Calculated properties

Formula, Space group, Case, Functional, Remark, Result, lab value
HfSe2, -, "neutral selenium vacancy in a sheet, 36-atom simulation cell", hybrid DFT (HSE06), doubtful, total spin magnetic moment of the cell 0.000 μB, -
Ca2NCl (11-20), "P-3m1, No. 164", 3.6 Å thin film, HSE06@PBE, -, valence band maximum below the vacuum level 3.45 eV, -
Mo3Al3SiGe2, C2, -, DFT (PBE), -, density of states within about 0.4 eV of the Fermi energy 0.473 states/eV per atom; mixing energy relative to MoAlGe and MoAlSi in the P3212 structure 3.555 meV/atom, -
TiPtSi, F-43m, "(110) surface, 8.3 Å film", optB88-vdW, -, conduction band minimum below the vacuum level 3.91 eV, -
ordered Sn0.75Ge0.25 (001), "C2/c, No. 15", 4.0 Å thin film, DFT (PBEsol), -, surface energy σ 0.43 J/m2, -
IrSn4, Ccce, "(110) surface, 5.6 Å film", DFT (PBE), -, surface energy σ 0.49 J/m2, -
Pb3STe2, P-3m1, "(10-10) surface, 11.7 Å film", DFT (PBE), -, mean NN distance 3.000 Å; vertical distance between the film's topmost and bottommost nuclei 10.75 Å; shortest interatomic contact 2.798 Å, -
HfSeS, "P-3m1, No. 164", "arsenic-on-selenium substitution (site 1 of 2), on 1 of 16 sublattice sites", PBE+D3(BJ), doubtful, total spin magnetic moment of the cell 0.440 μB; maximum atom-resolved spin moment 0.088 μB, -
stishovite (SiO2), -, "(001) surface, 4.0 Å thin film", DFT (PBE), -, conduction band minimum below the vacuum level 4.91 eV, SiO2 (phase not stated): electron affinity = 0.9 eV
InBPSb (11-20), "P3m1, No. 156", 3.9 Å thin film, DFT (PBE), -, surface energy σ 0.36 J/m2, -
ordered Mg0.8Zn0.2O, "C2/m, No. 12", -, MACE-MPA-0+D3(BJ) (machine-learned potential), -, Hill shear modulus 109.2 GPa; VRH-averaged elastic modulus E 267.4 GPa, -
SnHfGe2O8, "I-4m2, No. 119", -, DFT (PBEsol), -, static k value 13.8, -
Rb2KF3, C2/c, -, DFT (r2SCAN), -, E_f -2.89 eV atom⁻¹, -
Ga3InC3 (11-20), "P-6m2, No. 187", 5.2 Å thin film, DFT (PBEsol), -, density of states within about 0.2 eV of the Fermi energy 0.431 states/eV per atom, -
PdCoFe, "I4mm, No. 107", -, PET-OMat-S (machine-learned potential), doubtful: it relaxed to a cell whose proportions differ from the given one's by over 8%, Hill shear modulus 53.75 GPa; VRH-averaged elastic modulus E 145.8 GPa; elastic stiffness constant C11 203.1 GPa; elastic stiffness constant C12 150.9 GPa; elastic stiffness constant C13 154.4 GPa; elastic stiffness constant C33 200.8 GPa, -
ZrHfS2Se2, "P2/m, No. 10", -, PBE+D3(BJ), -, average volume per atom 23.1 Å^3/atom, -